DFT results

crystal & space group & method & average distance between Sr and its 7 nearest neighbours [Å] & average distance between Ba and its 7 nearest neighbours [Å] \\
\hline
BaSr7Zn4S12 & Pm & DFT (PBE) & 3.096 & 3.184 \\